DFT results

At the r2SCANh, of the electrons alone, at long wavelengths level, monoclinic ordered SrHf0.5Zr0.5SeS2 (space group P21/c, #14) shows an optical birefringence of 0.175 and a refractive index of 2.754.
According to r2SCAN, of the electrons alone, at long wavelengths, orthorhombic InGeSiAs (space group Pmn21, #31) has an optical birefringence of 0.164 and a refractive index of 3.641.
As measured, Sb2S3 (amorphous) has a refractive index of 2.943 (at 800 nm, ellipsometry). As measured, Sb2S3 (stibnite, Pnma) has a size of the birefringence of 0.61 (single crystal, at 610 nm, difference of two measured principal indices). According to r2SCAN, of the electrons alone, at long wavelengths, rhombohedral Sb2S3 (space group R-3m, #166) has an optical birefringence of 1.257 and a refractive index of 3.978.
At the HSE06, on the structure from r2SCAN+U, of the electrons alone, at long wavelengths level, triclinic Mn6Ti5Ge7O30 (space group P-1, #2) shows an optical birefringence of 0.103 and a refractive index of 2.062.
At the HSEsol, of the electrons alone, at long wavelengths level, tetragonal ordered Ga0.5Al0.5Sb (space group P-4m2, #115) shows an optical birefringence of 0.002 and a refractive index of 3.422.
At the r2SCAN, of the electrons alone, at long wavelengths level, orthorhombic Ca2V2O7 (space group Ima2, #46) shows an optical birefringence of 0.182 and a refractive index of 2.304.
According to r2SCAN, of the electrons alone, at long wavelengths, monoclinic ZrO(SeO3) (space group P21/m, #11) has an optical birefringence of 0.168 and a refractive index of 1.990.
According to B3LYP, of the electrons alone, at long wavelengths, tetragonal CaAu2O4 (space group I41/a, #88) has an optical birefringence of 0.326 and a refractive index of 2.367.
In the lab, AgGaS2 (I-42d) shows a size of the birefringence of 0.053 (single crystal, negative (ne < no)) and a refractive index of 2.32 (chalcopyrite). At the r2SCANh, of the electrons alone, at long wavelengths level, chalcopyrite AgGaS2 shows an optical birefringence of 0.057 and a refractive index of 2.407.
In experiments on AlN (P63mc), the refractive index is 2.1. At the r2SCAN, of the electrons alone, at long wavelengths level, AlN (space group Pmn21) shows an optical birefringence of 0.045 and a refractive index of 2.040.
At the HSE06, on the structure from r2SCAN+rVV10, of the electrons alone, at long wavelengths level, Sr2Eu(PO4)2 (space group R-3m) shows an optical birefringence of 0.002 and a refractive index of 1.740.
According to r2SCAN0, of the electrons alone, at long wavelengths, monoclinic Cs2Hf3O6(O2) (space group P21/m, #11) has an optical birefringence of 0.087 and a refractive index of 1.717.
According to r2SCAN, of the electrons alone, at long wavelengths, BeTiGeO5 (space group Pnma) has an optical birefringence of 0.397 and a refractive index of 2.094.
At the r2SCAN0, of the electrons alone, at long wavelengths level, hexagonal La2Si3O9 (space group P63/m, #176) shows an optical birefringence of 0.012 and a refractive index of 1.662.
According to B3LYP, of the electrons alone, at long wavelengths, tetragonal Li5Al3B2Te10 (space group I-42d, #122) has an optical birefringence of 0.071 and a refractive index of 2.420.
According to r2SCANh, of the electrons alone, at long wavelengths, CuAu-ordered GaAlAs2 (space group P-4m2) has an optical birefringence of 0.000 and a refractive index of 3.033.